Calculated properties

crystal  space group  method  reflectance (450 nm) [%]  reflectance (550 nm) [%]  reflectance (633 nm) [%]  reflectance (650 nm) [%]
orthorhombic ZrBeCd intermetallic  Cmcm, No. 63  r2SCAN  65  65  61  60